Nb6VPd in I4/mmm, Ta substituting for V, 1 in 4 | PBEsol | density of states within about 0.4 eV of the Fermi level 0.991 states/eV per atom
LuScNiGa in I4/mmm | BEEF-vdW | density of states within about 0.4 eV of the Fermi level 0.619 states/eV per atom
Y<sub>2</sub>NiPd<sub>7</sub>P<sub>4</sub> in C2, middle impurity pair | PBEsol | density of states within about 0.4 eV of the Fermi level 0.441 states/eV per atom | interaction energy of the pair (negative for attraction) 0.084 eV
ScFeSi in P4/nmm, Os substituting for Fe, 1 in 8 | LDA | density of states within about 0.4 eV of the Fermi level 0.790 states/eV per atom
SrMg<sub>2</sub>AuGa in I4mm, neutral Mg on the Ga site, supercell of 25 atoms | PBEsol | density of states within about 0.4 eV of the Fermi level 0.537 states/eV per atom
Ti2Pt9In in P4/mmm | PBEsol | density of states within about 0.4 eV of the Fermi level 0.409 states/eV per atom
D022 tantalum trialuminide, Nb substituting for Al (site 1 of 2), sublattice concentration 1/27 | HSE06 | density of states within about 0.4 eV of the Fermi level 0.179 states/eV per atom
IrCo2Ga in F-43m, Zn substituting for Co (next to 4 Co and 4 Ir), 1 in 16 | optPBE-vdW | density of states within about 0.4 eV of the Fermi level 0.998 states/eV per atom | spin polarisation near the Fermi level -55.10 % | net spin moment of the cell 22.22 μB | largest spin moment on one atom 1.635 μB
Sr<sub>2</sub>Rh<sub>4</sub>AgSn<sub>3</sub> in P-4m2, neutral Rh vacancy (site 1 of 3), supercell of 30 atoms | HSE06 | density of states within about 0.4 eV of the Fermi level 0.389 states/eV per atom
Ca<sub>5</sub>Si<sub>2</sub>Bi in Fmmm, neutral Ca vacancy (9-fold site), supercell of 32 atoms | HSE06 | density of states within about 0.4 eV of the Fermi level 0.193 states/eV per atom
CoNb3S6 in P6322, Sb substituting for Nb (site 1 of 2), 1 in 12 | r2SCAN+SOC (remark: doubtful: a missing or small moment may come from starting with too little spin, or none) | density of states within about 0.4 eV of the Fermi level 0.454 states/eV per atom
L12 Pt3Ag in Pm-3m, Y substituting for Ag, 25% Y | optB88-vdW | density of states within about 0.4 eV of the Fermi level 0.887 states/eV per atom
Mg<sub>4</sub>Sc<sub>6</sub>HfZr in I4/mmm | r2SCAN+SOC | density of states within about 0.4 eV of the Fermi level 0.998 states/eV per atom
Ti<sub>3</sub>W<sub>5</sub> in C2/m | r2SCAN+SOC | density of states within about 0.4 eV of the Fermi level 0.916 states/eV per atom
L12 PtNi<sub>3</sub> in Pm-3m, Ca substituting for Ni, sublattice concentration 1/24 | r2SCAN | density of states within about 0.4 eV of the Fermi level 1.100 states/eV per atom | spin polarisation near the Fermi level -69.55 % | largest spin moment on one atom 0.951 μB
Ge<sub>2</sub>SbS<sub>3</sub> in P-1, Se substituting for Sb, sublattice concentration 1/6 | r2SCAN | density of states within about 0.4 eV of the Fermi level 0.171 states/eV per atom
monoclinic V<sub>6</sub>C<sub>5</sub> in C2/m | LDA | density of states within about 0.4 eV of the Fermi level 0.478 states/eV per atom
Pd<sub>5</sub>Te in C2/m | HSE06 (remark: doubtful: the average over energy may be far from the value at the Fermi level itself, and can even change the other way) | density of states within about 0.4 eV of the Fermi level 0.470 states/eV per atom
Ba<sub>2</sub>SnBiO<sub>6</sub> in Fm-3m, neutral Sn on the Bi site, supercell of 40 atoms | AM05 | density of states within about 0.4 eV of the Fermi level 0.091 states/eV per atom
Nb<sub>3</sub>Mo<sub>9</sub>S<sub>6</sub>As<sub>2</sub>Se<sub>16</sub> in P31m, dopants close together | r2SCAN+D3(BJ) | density of states within about 0.4 eV of the Fermi level 0.370 states/eV per atom | interaction energy of the pair (negative for attraction) -0.024 eV
Nb<sub>3</sub>Te<sub>4</sub> in P6<sub>3</sub>/m, Na substituting for Nb, sublattice concentration 1/18 | r2SCAN | density of states within about 0.4 eV of the Fermi level 0.377 states/eV per atom
Hf<sub>2</sub>CuGa in Fm-3m | r2SCAN-L | density of states within about 0.4 eV of the Fermi level 0.499 states/eV per atom
pentaniobium trisilicide in P6<sub>3</sub>/mcm | LDA | density of states within about 0.4 eV of the Fermi level 0.721 states/eV per atom
MnFe<sub>6</sub>Co<sub>7</sub> in P2/m, Ag substituting for Fe (site 1 of 3), 8.33% Ag-doped | r2SCAN | density of states within about 0.4 eV of the Fermi level 0.541 states/eV per atom | spin polarisation near the Fermi level -51.74 % | net spin moment of the cell 62.69 μB | largest spin moment on one atom 3.288 μB
ZrTiCSe in P6<sub>3</sub>mc, B substituting for C, sublattice concentration 1/8 | TM | density of states within about 0.4 eV of the Fermi level 0.283 states/eV per atom
Ti<sub>2</sub>MnFePt<sub>2</sub>Al<sub>2</sub> in P-4m2, neutral Al on the Ti site, supercell of 32 atoms | PBEsol | density of states within about 0.4 eV of the Fermi level 0.367 states/eV per atom | spin polarisation near the Fermi level 31.64 % | net spin moment of the cell 3.001 μB | largest spin moment on one atom 1.077 μB
Rh<sub>5</sub>Ge<sub>7</sub> in I4mm, neutral Ge vacancy (site 3 of 3), supercell of 36 atoms | HSE03 (remark: doubtful: the average over energy may be far from the value at the Fermi level itself, and can even change the other way) | density of states within about 0.4 eV of the Fermi level 0.356 states/eV per atom
Ti<sub>6</sub>CN<sub>2</sub> in P4<sub>2</sub>/mnm, O substituting for N, sublattice concentration 1/8 | HSE06 | density of states within about 0.4 eV of the Fermi level 0.352 states/eV per atom
full-Heusler Co<sub>2</sub>FeAl, Li substituting for Co, 25% Li-doped | LAK | density of states within about 0.4 eV of the Fermi level 0.445 states/eV per atom | spin polarisation near the Fermi level -30.06 % | net spin moment of the cell 10.12 μB | largest spin moment on one atom 3.097 μB
Zr<sub>5</sub>Pb<sub>3</sub> in P6<sub>3</sub>/mcm | HISS | density of states within about 0.4 eV of the Fermi level 0.436 states/eV per atom
Sr<sub>5</sub>Si<sub>2</sub>As in I4/mcm, neutral Sr vacancy (8-fold site), supercell of 32 atoms | HSE06 | density of states within about 0.4 eV of the Fermi level 0.291 states/eV per atom
MnMoP<sub>2</sub> in P6<sub>3</sub>/mmc, neutral P vacancy, supercell of 32 atoms | HSE06 | density of states within about 0.4 eV of the Fermi level 0.408 states/eV per atom | spin polarisation near the Fermi level -40.25 % | net spin moment of the cell 22.56 μB | largest spin moment on one atom 3.112 μB